Simulation summary

PBE+D3(BJ) gives rhombohedral SbI3 [R-3, #148] (+2% biaxial strain in the (0001) plane) an a-axis lattice constant of 7.535 angstrom, a lattice parameter c of 20.22 angstrom, a theoretical density of 5.036 g/cm3, an average nearest-neighbor distance ⟨dNN⟩ of 3.019 angstrom, a shortest bond length from Sb to its first coordination sphere of 3.019 angstrom and a d_max from Sb to its first coordination shell of 3.067 angstrom. In experiments on unstrained SbI3 (hexagonal, R-3), the density is 4.917 g/cm³ (290 K). In experiments on unstrained SbI3 (trigonal (red), AsI3 type, R-3), a = 7.485, c = 20.93 Å (298 K, X-ray powder diffraction).
PBE predicts that FeCo9 [P-6m2] (+1.5% uniaxial strain along [1-100]) has an a-axis lattice constant of 2.513 angstrom, a lattice parameter c of 20.25 angstrom, a theoretical density of 8.889 g/cm3, an average nearest-neighbor distance ⟨dNN⟩ of 2.465 angstrom, a shortest bond length from Co to its first coordination sphere of 2.460 angstrom and a d_max from Co to its first coordination shell of 2.559 angstrom.